formula  symmetry  theory  γ [mJ/(mol K²)]
PbPdTe  P213  PBEsol with the coupling to phonons  2.87
Nb4BAs3  #160  PBEsol with the coupling to phonons  8.11
AcPtSn  #189  PBEsol with the coupling to phonons  2.40
half-Heusler MgNiBi  -  PBEsol with the coupling to phonons  4.31
MoPd4Pt4  #139  PBEsol with the coupling to phonons  21.44
Ra3Pt2  #166  PBEsol with the coupling to phonons  5.05
Ra3Ba  #221  PBEsol with the coupling to phonons  16.32
CaPdBN  P4/nmm  PBEsol with the coupling to phonons  1.56
ReTc3  #187  PBEsol with the coupling to phonons  14.89
antifluorite diberyllium boride  -  PBEsol with the coupling to phonons  2.72
Ca3Cu2N3  #139  PBEsol with the coupling to phonons  11.93
PaAsO  #129  PBEsol with the coupling to phonons  2.07